Relaxed structures from a DFT study of SiCl4 adsorbed on Si-terminated PtSi(011) (axes b < a < c) precovered with 10.1 Pt per nm²

They can include metastable forms and reference structures, such as a clean host or a free molecule. Learned potentials proposed many of the starting structures, and made any amorphous part.

A slab (Cl4Pt64Si49), relaxed in rev-vdW-DF2 with the first 48 atoms held:
117
Lattice="13.2958 0 0 -5.9615 11.8844 0 0 0 27.5" pbc="T T F"
Si 6.135 1.099 6
Si 12.101 1.52 6
Si 1.321 4.07 6
Si 7.286 4.491 6
Si -3.494 7.041 6
Si 2.472 7.462 6
Si 4.988 10.012 6
Si -2.342 10.433 6
Pt 3.877 0.831 6.859
Pt 8.06 2.352 6.859
Pt -0.938 3.802 6.859
Pt 3.245 5.323 6.859
Pt 7.544 6.773 6.859
Pt -1.569 8.294 6.859
Pt 2.729 9.744 6.859
Pt 6.912 11.265 6.859
Pt 10.164 0.376 7.21
Pt 1.167 1.826 7.21
Pt 5.35 3.347 7.21
Pt 9.648 4.797 7.21
Pt 0.535 6.318 7.21
Pt 4.834 7.768 7.21
Pt -4.279 9.289 7.21
Pt 0.019 10.739 7.21
Si 7.906 0.108 8.069
Si 10.422 2.658 8.069
Si 3.091 3.079 8.069
Si 5.607 5.629 8.069
Si -1.723 6.051 8.069
Si 0.793 8.601 8.069
Si 6.758 9.022 8.069
Si -4.021 11.572 8.069
Si 4.608 0.151 9.099
Si 7.124 2.701 9.099
Si -0.206 3.122 9.099
Si 2.31 5.672 9.099
Si 8.275 6.093 9.099
Si -2.505 8.643 9.099
Si 3.461 9.065 9.099
Si 5.977 11.615 9.099
Pt 0.567 0.984 9.958
Pt 4.866 2.433 9.958
Pt 9.049 3.955 9.958
Pt 0.051 5.405 9.958
Pt 4.234 6.926 9.958
Pt 8.533 8.376 9.958
Pt -0.58 9.897 9.958
Pt 3.719 11.347 9.958
Pt 6.982 0.492 10.244
Pt 11.144 1.955 10.239
Pt 2.159 3.446 10.239
Pt 6.345 4.934 10.239
Pt -2.661 6.424 10.232
Pt 1.526 7.905 10.237
Pt 5.819 9.384 10.224
Pt -3.287 10.868 10.24
Si 2.918 1.271 11.114
Si -1.895 4.247 11.093
Si 6.582 7.221 11.13
Si 1.755 10.194 11.113
Si 8.889 1.698 11.245
Si 4.074 4.674 11.203
Si -0.76 7.654 11.198
Si 7.732 10.599 11.183
Si -0.431 1.21 12.316
Si 5.54 1.664 12.285
Si 0.768 4.612 12.259
Si 3.231 7.194 12.332
Si 9.169 7.583 12.298
Si -1.602 10.129 12.34
Si 4.335 10.579 12.283
Si 8.066 4.17 12.353
Pt 1.574 2.401 12.798
Pt 10.072 5.377 12.784
Pt 5.232 8.398 12.778
Pt 0.381 11.342 12.766
Pt 5.687 3.928 12.91
Pt 0.85 6.891 12.877
Pt -3.97 9.868 12.914
Pt 10.461 0.969 12.951
Pt 3.616 0.463 13.216
Pt -1.145 3.409 13.164
Pt 7.256 6.368 13.223
Pt 2.398 9.363 13.214
Pt 3.022 5.006 13.309
Pt -1.832 7.944 13.307
Pt 6.68 10.938 13.283
Pt 7.846 2.025 13.395
Pt 3.61 7.45 14.824
Pt -0.011 1.636 14.943
Si 4.538 3.549 14.918
Pt 8.487 4.473 14.872
Si -0.27 6.494 14.892
Pt -1.26 10.423 14.853
Si 9.239 0.557 15.015
Si 10.744 4.043 15.039
Si 8.206 9.556 14.965
Si 2.272 0.916 15.221
Si 5.899 6.751 15.257
Si 1.012 9.656 15.33
Pt 6.989 0.157 15.417
Pt 2.245 3.292 15.506
Pt 5.911 9.137 15.483
Pt 4.598 1.35 15.598
Pt -0.251 4.34 15.622
Pt -2.61 6.338 15.564
Pt 8.228 7.339 15.568
Pt 3.309 10.123 15.627
Pt 5.416 11.867 15.663
Pt -0.627 8.269 16.239
Pt 4.318 5.359 16.274
Pt -5.165 11.367 16.328
Cl 7.781 3.397 17.805
Cl 5.352 1.251 18.644
Cl 4.852 4.53 18.944
Si 6.251 3.026 19.096
Cl 6.939 2.977 21.006

A slab (Cl4Pt64Si49), relaxed in rev-vdW-DF2 with the first 48 atoms held:
117
Lattice="13.2958 0 0 -5.9615 11.8844 0 0 0 27.5" pbc="T T F"
Si 6.135 1.099 6
Si 12.101 1.52 6
Si 1.321 4.07 6
Si 7.286 4.491 6
Si -3.494 7.041 6
Si 2.472 7.462 6
Si 4.988 10.012 6
Si -2.342 10.433 6
Pt 3.877 0.831 6.859
Pt 8.06 2.352 6.859
Pt -0.938 3.802 6.859
Pt 3.245 5.323 6.859
Pt 7.544 6.773 6.859
Pt -1.569 8.294 6.859
Pt 2.729 9.744 6.859
Pt 6.912 11.265 6.859
Pt 10.164 0.376 7.21
Pt 1.167 1.826 7.21
Pt 5.35 3.347 7.21
Pt 9.648 4.797 7.21
Pt 0.535 6.318 7.21
Pt 4.834 7.768 7.21
Pt -4.279 9.289 7.21
Pt 0.019 10.739 7.21
Si 7.906 0.108 8.069
Si 10.422 2.658 8.069
Si 3.091 3.079 8.069
Si 5.607 5.629 8.069
Si -1.723 6.051 8.069
Si 0.793 8.601 8.069
Si 6.758 9.022 8.069
Si -4.021 11.572 8.069
Si 4.608 0.151 9.099
Si 7.124 2.701 9.099
Si -0.206 3.122 9.099
Si 2.31 5.672 9.099
Si 8.275 6.093 9.099
Si -2.505 8.643 9.099
Si 3.461 9.065 9.099
Si 5.977 11.615 9.099
Pt 0.567 0.984 9.958
Pt 4.866 2.433 9.958
Pt 9.049 3.955 9.958
Pt 0.051 5.405 9.958
Pt 4.234 6.926 9.958
Pt 8.533 8.376 9.958
Pt -0.58 9.897 9.958
Pt 3.719 11.347 9.958
Pt 6.981 0.49 10.245
Pt 11.147 1.956 10.237
Pt 2.157 3.444 10.242
Pt 6.345 4.935 10.241
Pt 1.525 7.905 10.234
Pt 5.82 9.381 10.229
Pt -3.283 10.873 10.24
Pt -2.662 6.42 10.256
Si 2.917 1.275 11.118
Si -1.893 4.247 11.097
Si 6.588 7.218 11.14
Si 1.757 10.194 11.11
Si 8.892 1.697 11.241
Si 4.066 4.683 11.195
Si -0.757 7.654 11.2
Si 7.736 10.601 11.173
Si -0.411 1.217 12.321
Si 5.545 1.653 12.281
Si 8.047 4.16 12.332
Si 0.785 4.626 12.262
Si 3.236 7.208 12.334
Si 9.176 7.575 12.296
Si -1.596 10.129 12.341
Si 4.355 10.577 12.279
Pt 1.589 2.405 12.819
Pt 10.037 5.356 12.812
Pt 5.247 8.387 12.788
Pt 0.385 11.338 12.774
Pt 10.481 0.979 12.938
Pt 5.683 3.92 12.889
Pt 0.86 6.914 12.878
Pt -3.966 9.866 12.9
Pt 3.619 0.456 13.214
Pt -1.117 3.429 13.162
Pt 7.27 6.355 13.237
Pt 2.409 9.389 13.216
Pt 3.026 5.018 13.304
Pt -1.831 7.95 13.309
Pt 6.694 10.94 13.273
Pt 7.86 2.033 13.39
Pt 3.597 7.49 14.828
Si 4.577 3.526 14.909
Pt 8.549 4.505 14.932
Si -0.238 6.575 14.911
Pt -1.237 10.424 14.863
Si 9.252 0.578 14.999
Pt 0.015 1.724 15.003
Si 10.831 4.197 15.004
Si 8.217 9.608 14.962
Si 2.285 0.961 15.219
Si 5.894 6.785 15.246
Si 1.045 9.706 15.336
Pt 7.001 0.196 15.434
Pt 2.286 3.341 15.535
Pt 5.925 9.168 15.491
Pt 11.408 0.032 15.622
Pt 4.61 1.348 15.613
Pt -0.199 4.419 15.638
Pt -2.572 6.461 15.621
Pt 8.236 7.395 15.554
Pt 3.342 10.163 15.625
Pt 4.302 5.353 16.212
Pt -0.547 8.319 16.307
Pt -5.155 11.413 16.329
Cl 7.523 3.663 17.195
Cl 10.482 2.577 18.3
Si 8.945 3.836 18.706
Cl 9.591 5.76 18.791
Cl 8.012 3.318 20.431

A slab (Cl4Pt64Si49), relaxed in rev-vdW-DF2 with the first 48 atoms held:
117
Lattice="13.2958 0 0 -5.9615 11.8844 0 0 0 27.5" pbc="T T F"
Si 6.135 1.099 6
Si 12.101 1.52 6
Si 1.321 4.07 6
Si 7.286 4.491 6
Si -3.494 7.041 6
Si 2.472 7.462 6
Si 4.988 10.012 6
Si -2.342 10.433 6
Pt 3.877 0.831 6.859
Pt 8.06 2.352 6.859
Pt -0.938 3.802 6.859
Pt 3.245 5.323 6.859
Pt 7.544 6.773 6.859
Pt -1.569 8.294 6.859
Pt 2.729 9.744 6.859
Pt 6.912 11.265 6.859
Pt 10.164 0.376 7.21
Pt 1.167 1.826 7.21
Pt 5.35 3.347 7.21
Pt 9.648 4.797 7.21
Pt 0.535 6.318 7.21
Pt 4.834 7.768 7.21
Pt -4.279 9.289 7.21
Pt 0.019 10.739 7.21
Si 7.906 0.108 8.069
Si 10.422 2.658 8.069
Si 3.091 3.079 8.069
Si 5.607 5.629 8.069
Si -1.723 6.051 8.069
Si 0.793 8.601 8.069
Si 6.758 9.022 8.069
Si -4.021 11.572 8.069
Si 4.608 0.151 9.099
Si 7.124 2.701 9.099
Si -0.206 3.122 9.099
Si 2.31 5.672 9.099
Si 8.275 6.093 9.099
Si -2.505 8.643 9.099
Si 3.461 9.065 9.099
Si 5.977 11.615 9.099
Pt 0.567 0.984 9.958
Pt 4.866 2.433 9.958
Pt 9.049 3.955 9.958
Pt 0.051 5.405 9.958
Pt 4.234 6.926 9.958
Pt 8.533 8.376 9.958
Pt -0.58 9.897 9.958
Pt 3.719 11.347 9.958
Pt 6.983 0.493 10.244
Pt 11.146 1.958 10.24
Pt 2.158 3.449 10.237
Pt 6.346 4.932 10.237
Pt -2.661 6.426 10.23
Pt 1.524 7.902 10.238
Pt 5.822 9.386 10.223
Pt -3.287 10.867 10.244
Si 2.917 1.275 11.105
Si -1.898 4.249 11.097
Si 6.585 7.219 11.128
Si 1.757 10.191 11.109
Si 8.889 1.699 11.245
Si 4.073 4.676 11.199
Si -0.763 7.653 11.201
Si 7.737 10.593 11.193
Si -0.429 1.209 12.315
Si 5.545 1.654 12.28
Si 0.756 4.61 12.264
Si 3.217 7.185 12.329
Si 9.16 7.591 12.311
Si -1.609 10.124 12.33
Si 4.326 10.573 12.281
Si 8.073 4.174 12.363
Pt 1.579 2.404 12.796
Pt 10.079 5.388 12.783
Pt 5.217 8.388 12.763
Pt 0.381 11.333 12.761
Pt 5.69 3.917 12.899
Pt 0.841 6.889 12.882
Pt -3.981 9.875 12.94
Pt 10.455 0.96 12.95
Pt 3.615 0.455 13.197
Pt -1.153 3.393 13.166
Pt 7.246 6.366 13.227
Pt 2.389 9.362 13.214
Pt 3.017 4.994 13.301
Pt -1.839 7.949 13.309
Pt 6.669 10.939 13.286
Pt 7.853 2.024 13.397
Pt 3.6 7.446 14.813
Pt -1.258 10.411 14.836
Pt -0.006 1.602 14.927
Si 4.574 3.498 14.913
Pt 8.488 4.479 14.873
Si -0.269 6.51 14.909
Si 9.26 0.542 15.021
Si 10.739 4.03 15.046
Si 8.159 9.619 14.993
Si 2.286 0.922 15.197
Si 5.903 6.705 15.286
Si 1.002 9.648 15.333
Pt 6.998 0.149 15.419
Pt 5.878 9.097 15.449
Pt 2.258 3.292 15.505
Pt 8.231 7.37 15.535
Pt 4.61 1.319 15.607
Pt -0.242 4.337 15.597
Pt -2.611 6.333 15.552
Pt 3.303 10.111 15.63
Pt 5.432 11.829 15.692
Pt 4.275 5.312 16.221
Pt -0.64 8.27 16.273
Pt -5.106 11.416 16.408
Cl -2.067 9.936 18.491
Cl 9.265 7.257 18.866
Cl 7.957 10.317 19.016
Si -3.69 9.165 19.463
Cl -3.385 9.24 21.469

A slab (Cl4Pt64Si49), relaxed in rev-vdW-DF2 with the first 48 atoms held:
117
Lattice="13.2958 0 0 -5.9615 11.8844 0 0 0 27.5" pbc="T T F"
Si 6.135 1.099 6
Si 12.101 1.52 6
Si 1.321 4.07 6
Si 7.286 4.491 6
Si -3.494 7.041 6
Si 2.472 7.462 6
Si 4.988 10.012 6
Si -2.342 10.433 6
Pt 3.877 0.831 6.859
Pt 8.06 2.352 6.859
Pt -0.938 3.802 6.859
Pt 3.245 5.323 6.859
Pt 7.544 6.773 6.859
Pt -1.569 8.294 6.859
Pt 2.729 9.744 6.859
Pt 6.912 11.265 6.859
Pt 10.164 0.376 7.21
Pt 1.167 1.826 7.21
Pt 5.35 3.347 7.21
Pt 9.648 4.797 7.21
Pt 0.535 6.318 7.21
Pt 4.834 7.768 7.21
Pt -4.279 9.289 7.21
Pt 0.019 10.739 7.21
Si 7.906 0.108 8.069
Si 10.422 2.658 8.069
Si 3.091 3.079 8.069
Si 5.607 5.629 8.069
Si -1.723 6.051 8.069
Si 0.793 8.601 8.069
Si 6.758 9.022 8.069
Si -4.021 11.572 8.069
Si 4.608 0.151 9.099
Si 7.124 2.701 9.099
Si -0.206 3.122 9.099
Si 2.31 5.672 9.099
Si 8.275 6.093 9.099
Si -2.505 8.643 9.099
Si 3.461 9.065 9.099
Si 5.977 11.615 9.099
Pt 0.567 0.984 9.958
Pt 4.866 2.433 9.958
Pt 9.049 3.955 9.958
Pt 0.051 5.405 9.958
Pt 4.234 6.926 9.958
Pt 8.533 8.376 9.958
Pt -0.58 9.897 9.958
Pt 3.719 11.347 9.958
Pt 6.98 0.49 10.245
Pt 11.146 1.956 10.237
Pt 2.157 3.444 10.241
Pt 6.345 4.934 10.241
Pt 1.524 7.904 10.234
Pt 5.82 9.381 10.228
Pt -3.284 10.872 10.24
Pt -2.662 6.42 10.256
Si 2.917 1.274 11.117
Si -1.893 4.247 11.095
Si 6.589 7.218 11.139
Si 1.756 10.193 11.109
Si 8.892 1.695 11.241
Si 4.067 4.682 11.195
Si -0.757 7.652 11.2
Si 7.735 10.6 11.175
Si -0.413 1.212 12.322
Si 5.542 1.649 12.281
Si 8.045 4.156 12.331
Si 0.782 4.623 12.261
Si 3.235 7.204 12.333
Si 9.174 7.571 12.296
Si -1.598 10.124 12.341
Si 4.352 10.573 12.279
Pt 1.588 2.403 12.813
Pt 10.034 5.351 12.811
Pt 5.246 8.385 12.786
Pt 0.383 11.334 12.772
Pt 10.478 0.974 12.94
Pt 5.681 3.916 12.89
Pt 0.858 6.91 12.878
Pt -3.968 9.861 12.901
Pt 3.615 0.451 13.212
Pt -1.121 3.422 13.157
Pt 7.267 6.35 13.236
Pt 2.406 9.384 13.214
Pt 3.024 5.013 13.303
Pt -1.833 7.944 13.309
Pt 6.691 10.935 13.275
Pt 7.857 2.027 13.389
Pt 3.595 7.485 14.825
Si 4.573 3.515 14.907
Pt 8.545 4.496 14.93
Si -0.24 6.561 14.911
Pt -1.241 10.418 14.86
Si 9.248 0.57 15
Pt 0.011 1.7 14.986
Si 10.825 4.183 15
Si 8.213 9.593 14.96
Si 2.283 0.941 15.22
Si 5.889 6.773 15.246
Si 1.039 9.696 15.335
Pt 6.997 0.187 15.432
Pt 2.281 3.322 15.528
Pt 5.921 9.157 15.491
Pt 11.4 0.02 15.629
Pt 4.606 1.338 15.613
Pt -0.201 4.401 15.63
Pt -2.575 6.446 15.617
Pt 8.232 7.382 15.556
Pt 3.336 10.152 15.625
Pt 4.291 5.343 16.207
Pt -0.556 8.309 16.301
Pt -5.161 11.397 16.328
Cl 7.522 3.65 17.192
Cl 10.494 2.621 18.319
Si 8.936 3.858 18.707
Cl 9.552 5.793 18.781
Cl 8.003 3.338 20.432

A slab (Cl4Pt64Si49), relaxed in rev-vdW-DF2 with the first 48 atoms held:
117
Lattice="13.2958 0 0 -5.9615 11.8844 0 0 0 27.5" pbc="T T F"
Si 6.135 1.099 6
Si 12.101 1.52 6
Si 1.321 4.07 6
Si 7.286 4.491 6
Si -3.494 7.041 6
Si 2.472 7.462 6
Si 4.988 10.012 6
Si -2.342 10.433 6
Pt 3.877 0.831 6.859
Pt 8.06 2.352 6.859
Pt -0.938 3.802 6.859
Pt 3.245 5.323 6.859
Pt 7.544 6.773 6.859
Pt -1.569 8.294 6.859
Pt 2.729 9.744 6.859
Pt 6.912 11.265 6.859
Pt 10.164 0.376 7.21
Pt 1.167 1.826 7.21
Pt 5.35 3.347 7.21
Pt 9.648 4.797 7.21
Pt 0.535 6.318 7.21
Pt 4.834 7.768 7.21
Pt -4.279 9.289 7.21
Pt 0.019 10.739 7.21
Si 7.906 0.108 8.069
Si 10.422 2.658 8.069
Si 3.091 3.079 8.069
Si 5.607 5.629 8.069
Si -1.723 6.051 8.069
Si 0.793 8.601 8.069
Si 6.758 9.022 8.069
Si -4.021 11.572 8.069
Si 4.608 0.151 9.099
Si 7.124 2.701 9.099
Si -0.206 3.122 9.099
Si 2.31 5.672 9.099
Si 8.275 6.093 9.099
Si -2.505 8.643 9.099
Si 3.461 9.065 9.099
Si 5.977 11.615 9.099
Pt 0.567 0.984 9.958
Pt 4.866 2.433 9.958
Pt 9.049 3.955 9.958
Pt 0.051 5.405 9.958
Pt 4.234 6.926 9.958
Pt 8.533 8.376 9.958
Pt -0.58 9.897 9.958
Pt 3.719 11.347 9.958
Pt 6.98 0.49 10.245
Pt 11.146 1.956 10.237
Pt 2.156 3.444 10.242
Pt 6.345 4.935 10.241
Pt 1.525 7.904 10.234
Pt 5.82 9.381 10.228
Pt -3.283 10.872 10.24
Pt -2.662 6.42 10.256
Si 2.917 1.274 11.117
Si -1.893 4.247 11.095
Si 6.588 7.218 11.139
Si 1.756 10.193 11.11
Si 8.892 1.696 11.241
Si 4.066 4.683 11.195
Si -0.757 7.653 11.2
Si 7.735 10.6 11.174
Si -0.413 1.214 12.321
Si 5.543 1.651 12.281
Si 8.045 4.158 12.331
Si 0.783 4.625 12.261
Si 3.234 7.206 12.333
Si 9.175 7.573 12.296
Si -1.598 10.127 12.341
Si 4.353 10.575 12.279
Pt 1.587 2.404 12.815
Pt 10.034 5.353 12.811
Pt 5.246 8.386 12.787
Pt 0.384 11.336 12.773
Pt 10.479 0.977 12.94
Pt 5.681 3.918 12.89
Pt 0.859 6.912 12.878
Pt -3.968 9.863 12.901
Pt 3.616 0.454 13.212
Pt -1.119 3.425 13.159
Pt 7.268 6.353 13.236
Pt 2.407 9.387 13.215
Pt 3.024 5.015 13.304
Pt -1.832 7.947 13.309
Pt 6.692 10.938 13.275
Pt 7.858 2.03 13.39
Pt 3.594 7.488 14.826
Si 4.574 3.521 14.908
Pt 8.546 4.501 14.931
Si -0.24 6.568 14.911
Pt -1.241 10.422 14.862
Si 9.249 0.576 15.002
Pt 0.012 1.711 14.993
Si 10.827 4.19 15.001
Si 8.214 9.6 14.961
Si 2.283 0.951 15.219
Si 5.89 6.78 15.245
Si 1.04 9.701 15.335
Pt 6.998 0.192 15.433
Pt 2.282 3.331 15.531
Pt 5.922 9.163 15.491
Pt 11.402 0.026 15.627
Pt 4.607 1.343 15.613
Pt -0.201 4.409 15.633
Pt -2.575 6.453 15.619
Pt 8.233 7.388 15.556
Pt 3.337 10.158 15.625
Pt 4.295 5.349 16.209
Pt -0.554 8.315 16.303
Pt -5.159 11.405 16.328
Cl 7.523 3.652 17.19
Cl 10.502 2.64 18.317
Si 8.933 3.862 18.709
Cl 9.531 5.801 18.794
Cl 8.002 3.324 20.428
